First-principles data

## α-quartz SiO₂(101̄0) with 7.6 vicinal silanols per 100 Å², etch step (*O)SiF3 + HF(g) → *OH + SiF4(g) (HF breaking the last Si-O back bond; once the site has reacted with 2 HF), 1.31 nm² surface cell
r2SCAN+rVV10 results
remark: this method missed its lab check on barriers
activation barrier (from the adsorbed state): 1.27 eV
transition-state energy (relative to the separated reactants): 0.60 eV
reverse barrier (from the adsorbed products): 1.17 eV

## a-GeS₂, one Xe atom, one amorphous cell, at the diffusion path's bottleneck, nearest atom 2.59 Å from its center in the gas-free matrix, minimum penetrant–matrix distance Xe–S 3.30 Å
r2SCAN+rVV10 results
remark: a learned potential made the glass; the top is approximate, as no saddle converged
length of the hop over the barrier: 5.4 Å
largest net move of an atom of the glass in the hop over the barrier: 0.6 Å
barrier of that single hop from its shallower side (at coarser settings): 0.66 eV
barrier of that single hop from its deeper side (at coarser settings): 0.83 eV

## wurtzite AlN, Al-site Ti paired with Al-site Hf, charge +1, spin 1/2, about Cs symmetry, nucleus: N with 3 Al at 1.88 to 1.93 Å, 1 Ti at 2.04 Å and 1 Hf at 2.90 Å, 2.04 Å from the atom with the most spin
HSE06 results
isotropic ¹⁴N hyperfine coupling a: -2.44 MHz
axial ¹⁴N hyperfine coupling b (A∥ = a + 2b): 1.90 MHz
quadrupole coupling eQVzz/h of ¹⁴N: -0.70 MHz
field-gradient asymmetry η: 0.17
net spin on the atom (in its Voronoi cell): 0.040 electrons
net s spin on the atom (in its PAW sphere): -0.001 electrons

## amorphous HfO₂ with 6.7 OH per nm², then with OH replaced by Cl at 1.7 per nm², recoil ejection of Cl from the surface, one trajectory with 6.859 eV imparted along the outward normal to Cl lying 2.32 Å below the uppermost atom and held to the surface by 2 Cl-Hf bonds, 1.19 nm² surface cell at 0 K
r2SCAN molecular dynamics results
remark: a learned potential made the glass
magnetic moment within the Cl's atomic spheres (at 71.74 fs): 0.00 μB

## hafnium carbide HfC [Fm3̄m], Na diffusing by the vacancy mechanism, substitutional on the Hf site, paired with V_Hf
RPBE on r2SCAN geometries results
remark: not checked against measurements; a lower path may be missing; activation energies built on it missed their lab check
migration barrier (in all three dimensions): 5.17 eV
top of the highest hop in which the guest moves (above the lowest guest-vacancy pair): 3.90 eV

## hydroxylated MgO(111), with 13.1 bridging OH per nm², after replacing 6.6 OH per nm² by Br, removal of one surface atom as MgBr2(g), 0.92 nm² cell
RPBE//r2SCAN+rVV10 results
remark: not checked against measurements; a rebuilt layer, which a real surface needn't reach; an upper bound
removal energy (at the easiest site found, with any ligands taken from the surface): 0.90 eV

## reaction Ir(C2H4)2(Cp)* → Ir(C2H4)(Cp)* + C2H4* on Ir(211) precovered with 7.7 CO per nm², surface cell area 1.82 nm²
harmonic transition-state theory on optB88-vdW//rev-vdW-DF2 results
remark: the same calculation in rev-vdW-DF2 missed its lab check on clean surfaces' barriers; may be too fast, as any rise to the separated fragments isn't counted
log10 of the forward rate constant in s⁻¹ (200 °C): 12.6
log10 of the forward rate constant in s⁻¹ (300 °C): 12.7
log10 of the forward rate constant in s⁻¹ (400 °C): 12.8

## slab model of the tetragonal Hf₀.₅Zr₀.₅O₂ (101) surface (P42/nmc, free-standing, 6 cation layers), indexed on a 3.6 × 3.6 × 5.2 Å cell, Hf and Zr in alternate planes, 1×2 cell, bare, doped with 2 La for Hf and 1 O vacancy per 90 Å² cell, dopants in the outermost cation layer at the face with the lower vacuum level before doping
r2SCAN+rVV10 results
remark: not checked against measurements
mean change on doping in the bond vectors of cation layer 1 (counted from the face with the higher vacuum level before doping): 0.05 Å
mean change on doping in the bond vectors of cation layer 2 (counted from the face with the higher vacuum level before doping): 0.05 Å
mean change on doping in the bond vectors of cation layer 3 (counted from the face with the higher vacuum level before doping): 0.08 Å
mean change on doping in the bond vectors of cation layer 4 (counted from the face with the higher vacuum level before doping): 0.15 Å
mean change on doping in the bond vectors of cation layer 5 (counted from the face with the higher vacuum level before doping): 0.29 Å
mean change on doping in the bond vectors of cation layer 6 (counted from the face with the higher vacuum level before doping): 0.46 Å